formula	symmetry	system	method	remark	result
orthorhombic titanium disilicide (TiSi2)	Cmcm, #63	H(i) diffusion, parallel to [100] (direction of maximum diffusivity), quantum tunneling not included	r²SCAN + harmonic transition-state theory	not checked against measurements; most of the impurity would be trapped at vacancies, so a measured diffusivity would be lower	log10 of the diffusivity in m²/s (100 °C) -9.7; log10 of the diffusivity in m²/s (400 °C) -8.1; log10 of the diffusivity in m²/s (800 °C) -7.4; activation energy of diffusion (Arrhenius slope at 400 °C) 0.26 eV; log10 of the diffusion prefactor D0 in m²/s (400 °C) -6.2
substitutional Cl on the O site in amorphous In-Zn-O (In:Zn = 2:1)	-	in place of an O atom that was bonded to Zn at 2.07 and 2.10 Å and In at 2.17 and 2.32 Å, Fermi level at the bottom of the conduction band, with 1/2 Cl2 and 1/2 O2 as references	HSE06	a learned potential made the glass; not checked against measurements; one site in one model; includes a lasting rearrangement of the glass	formation energy (charge -1) 3.71 eV
F-terminated Si0.5Ge0.5(100)-(2×1) surface with one F per dimer atom	-	etch step (*Ge)2GeF2 → the surface without it + GeF2(g) (GeF2 leaving; once the site has reacted with 1 F2), surface unit cell of 1.22 nm²	r²SCAN+rVV10	this method missed its lab check on desorption; one random arrangement of the alloy	reaction energy (to the separated products) 2.25 eV; desorption energy of the gaseous product 0.87 eV
the reaction C2H6* → C2H5* + H* on Pt(111)	-	-	harmonic transition-state theory on RPBE//rev-vdW-DF2	the reactant is unbound in this method, so this means little	log10 of the forward rate constant in s⁻¹ (200 °C) 3.3; log10 of the forward rate constant in s⁻¹ (300 °C) 4.8; log10 of the forward rate constant in s⁻¹ (400 °C) 5.8
an isolated pair of neutral Ti and As atoms	-	lowest electronic state found, spin-unrestricted	scalar-relativistic MP2	unlike r2SCAN's	net number of unpaired spins (1 Å apart) 1; net number of unpaired spins (1.5 Å apart) 1; net number of unpaired spins (1.8 Å apart) 3
aqueous cleavage of the Hf-O bond of Hf(OH)3-OZr(OH)3 (a cluster model of doped or mixed HfO2) by HF with H3O⁺	-	3 extra explicit H2O, [preassociated etchant] = 1 M, via initial coordination of the entering group to the metal	ωB97M-V/C-PCM//B3LYP-D4	this method missed its lab check; another path, with a much lower barrier, may be taken instead; the metal has fewer neighbors than in many solids, so may react far more easily than its film; the metal may hold too few waters; ωB97M-V's barriers on metals are below measured ones; forms with a further bridge, which can be much lower, were left out	Gibbs energy barrier at 25 °C (largest rise from the reactants or any minimum reached first) 89.4 kJ/mol; log10 of the Eyring rate per bond in s⁻¹ (25 °C, 1 mol/L of preassociated etchant) -2.9
reaction Rh(C2H4)2(acac)(g) + 1/2 CH3CH2OH(g) → Rh(s) + 3/2 CH2CO(g) + 2 C2H4(g) + C2H2(g) + CO(g) + 5/2 H2(g)	-	acac: acetylacetonate	rev-vdW-DF2	this method missed its lab check, putting depositions too far uphill	electronic reaction energy 6.83 eV; reaction free energy with each gas at 1 bar (200 °C) 1.28 eV; reaction free energy with each gas at 1 bar (300 °C) 0.32 eV; reaction free energy with each gas at 1 bar (400 °C) -0.65 eV
aqueous-phase reaction of OH⁻ with Si(OH)3-SiH3 (Si cluster model) that breaks the Si-Si bond	-	1 M etchant, 6 more waters treated explicitly, associative channel	PBE0-D3(BJ)/SMD//B3LYP-D4	this method missed its lab check; the change with temperature is unreliable	log10 of the Eyring rate per bond in s⁻¹ (80 °C, 1 mol/L of etchant) 3.7
amorphous InGaZnO4 (a-InGaZnO4)	-	O atom (neighbours In at 2.05 Å (which has 6 O), In at 2.12 Å (5 O), In at 2.13 Å (6 O)), pristine, quenched model 6, 1 eV broadening, energies calibrated against the measured ZnO peak	r²SCAN with a full core hole	such values missed their lab check; a learned potential made the glass	onset of the O K-edge absorption (where the cross-section reaches 0.25 Mb) 531.32 eV; centroid of the O K-edge absorption (over 528 to 548 eV) 538.33 eV; peak energy of the O K-edge absorption (1st of 4 peaks) 532.7 eV; peak energy of the O K-edge absorption (2nd of 4 peaks) 534.8 eV; peak energy of the O K-edge absorption (3rd of 4 peaks) 537.8 eV; peak energy of the O K-edge absorption (4th of 4 peaks) 546.8 eV
CH3NC(CH3)NCH2* on Ir(111)	-	-	rev-vdW-DF2	-	zero-point energy change on adsorption 0.09 eV; net Bader charge on the adsorbate -0.31 e; work function change on adsorption (one adsorbate per 1.03 nm²) -1.65 eV; highest harmonic wavenumber of the adsorbate 3068 cm-1
β-Si3N4 (0001) with surface densities of 6.0 nm⁻² for NH2 and 6.0 nm⁻² for NH	-	C atom (in CH5GaN; bonded to 3 H and Ga) of the adsorbed product of the step N-GaMe2* + NH3 → N-GaMe(NH2)* + CH4 (earlier: GaMe3 binds at N-H and loses Me as CH4), adsorption density 0.67 nm⁻²	r²SCAN ΔSCF on r²SCAN+rVV10 geometries	not checked against measurements; the product may have lower forms	core-level C 1s binding-energy shift (relative to C bonded to 3 H and Ga in gaseous GaMe3) -1.70 eV; initial-state part of the C 1s shift (relative to C bonded to 3 H and Ga in gaseous GaMe3) -0.61 eV; final-state (screening) part of the C 1s shift (relative to C bonded to 3 H and Ga in gaseous GaMe3) -1.09 eV
gaseous GaO	-	name: gallium monoxide	ωB97M-V//ωB97X-D3(BJ)	-	O 2p share of the orbital emptied by vertical ionization 89 %; Ga 4p share of the orbital emptied by vertical ionization 9 %; root-mean-square radius of the orbital emptied by vertical ionization 1.0 Å
an isolated pair of neutral Mg and Cr atoms	-	lowest electronic state found, head-on collision, by centre-of-mass energy	scalar-relativistic r²SCAN	not checked against measurements	distance of closest approach (at 1 eV) 2.088 Å; distance of closest approach (at 3 eV) 1.840 Å; distance of closest approach (at 10 eV) 1.487 Å; distance of closest approach (at 30 eV) 1.182 Å; distance of closest approach (at 100 eV) 0.897 Å; distance of closest approach (at 300 eV) 0.634 Å
non-crystalline In–Ga–Zn oxide with [In]:[Ga]:[Zn] = 5:1:6	-	O atom (neighbours Zn at 2.05 Å (which has 4 O), Zn at 2.06 Å (4 O), In at 2.22 Å (5 O), In at 2.28 Å (5 O); H at 2.14 Å; 2.14 Å from the defect) at interstitial H (charge 0; as H on metal; nearest metals Zn at 1.8 Å, Zn at 1.9 Å, In at 2.1 Å, Zn at 2.1 Å and In at 3.2 Å)	LAK on r²SCAN geometries	a learned potential made the glass; the structure isn't a minimum in HSE06; this form is never the stable one in HSE06	net s spin on the atom (in its PAW sphere) 0.007 electrons; net p spin on the atom (in its PAW sphere) 0.164 electrons
adsorbate-free Ru(0001)	-	O atom (in CO; bonded to C) of reacted RuCpEt(CO)2 (split into C8H10ORu (on Ru) and CO (on Ru)), adsorption density 0.99 nm⁻²	RPBE ΔSCF on r²SCAN+rVV10 geometries	not checked against measurements; other products may be lower	core-level O 1s binding-energy shift (relative to O bonded to C in gaseous RuCpEt(CO)2, after adding the adsorbate-free surface's work function) -3.53 eV
surface of dried amorphous SiO2, with exposed Si atoms under strain and 1.4 free OH per square nanometre	-	C atom (in C5H13AlO; bonded to H, O and 2 C) of reacted AlMe2(OiPr) (inserted into a surface Si-O bond), adsorption density 0.69 nm⁻²	HSE06 ΔSCF on r²SCAN+rVV10 geometries	not checked against measurements; one small patch, and a learned potential made the glass; the surface is metastable, as it has a lower form; other products may be lower	core-level C 1s binding-energy shift (relative to C bonded to H, O and 2 C in gaseous AlMe2(OiPr)) 1.38 eV
non-crystalline In–Ga–Zn oxide with [In]:[Ga]:[Zn] = 4:1:1	-	Ga atom (bonded to 4 O; to 5 O without the defect; 2.98 Å from the defect) at interstitial H (charge -1; as a hydroxyl; nearest metals Zn at 2.5 Å, In at 2.8 Å, In at 2.8 Å, Ga at 3.0 Å and Ga at 3.1 Å)	HSE06 on r²SCAN geometries	such values missed their lab check; a learned potential made the glass; it may ionize in a larger cell; metals trap two of the electrons, and in HSE06 such forms are almost never as stable as charge +1	quadrupole coupling C_Q of ⁷¹Ga 22.6 MHz
non-crystalline In–Ga–Zn oxide with [In]:[Ga]:[Zn] = 3:2:1	-	O atom (bonded to 2 In and 2 Ga; 3.45 Å from the defect) at an O vacancy (charge +2; the missing O was bonded to 2 In and 1 Zn; nearest metals In at 2.3 Å, In at 2.6 Å, Zn at 2.8 Å, Ga at 2.9 Å and Ga at 3.4 Å)	LAK on r²SCAN geometries	such values missed their lab check; a learned potential made the glass	quadrupole coupling C_Q of ¹⁷O -2.85 MHz
conversion of cyclo[CH2CH2CH2CH2CH]* to cyclo[CH2CH2CH2CHCH]* + H* over RhSi(011) (MnP prototype, Si-terminated, axes b < a < c)	-	-	rev-vdW-DF2	-	C-H distance in the transition state (breaking bond) 1.88 Å; magnitude of the transition state's imaginary frequency (rigid slab) 259 cm-1; net Bader charge on the adsorbate in the transition state -0.29 e; zero-point correction to the forward barrier -0.18 eV
substrate-free HfO2 film with a thickness of 8 cation layers, cut parallel to the (101) plane of the polar Pca21 crystal	-	bulk P along [001], NH3 surface density of 1 per 36 Å² on each of the two faces	one-shot HSE06 on r²SCAN+rVV10 orbitals and geometries	this method missed its lab check; it may have no barrier to the lower form; sensitive to the arrangement of H; only metastable; the k-mesh can miss a band edge	ionisation energy (from the bulk band edge, polarization's positive face) 6.19 eV; ionisation energy (from the bulk band edge, polarization's negative face) 8.44 eV
Ge (Fd-3m) doped with 0.463 at.% substitutional C (2.0×10²⁰ cm⁻³)	-	periodically repeated neutral dopants, lattice constants fixed at the undoped r2SCAN values, no SOC, L-point conduction band edge	r²SCAN	not checked against measurements	dopant scattering potential for electrons (rms matrix element times cell volume, between states 1.11 Å⁻¹ apart and 0.03 eV from the band edge) 130 eV Å³
bare NiAl(110)	-	C atom (in C4H10Ga; bonded to 3 H and C; one of 2 alike) of reacted GaEt3 (split into C4H10Ga (on Al and Ni) and C2H5 (on Al and Ni)), coverage 1.08 per nm²	r²SCAN ΔSCF on r²SCAN+rVV10 geometries	its lab check passed, but had no case like this; other products may be lower	core-level C 1s binding energy (from the Fermi level, calibrated to one measured line) 284.52 eV
bare Si(100), with buckled dimers (p(2×2))	-	S atom (bonded to 2 H, and to Si of the surface) of intact adsorbed H2S, coverage 0.85 per nm²	HSE06 ΔSCF on r²SCAN+rVV10 geometries	its lab check passed, but had no case like this; at best metastable, as a reacted form is lower	core-level S 2p3/2 binding energy (from the vacuum level of the adsorbate-free surface, calibrated to one measured line) 169.64 eV
wurtzite aluminum nitride	P63mc, #186	C-for-N substitution neighboring a N vacancy defect, charge +1, spin 1/2, about Cs symmetry, nucleus: C with 4 Al at 1.85 to 1.99 Å, part of the defect, 4.44 Å from the atom with the most spin	r²SCAN on HSE06 geometries	-	net spin on the atom (in its Voronoi cell) 0.127 electrons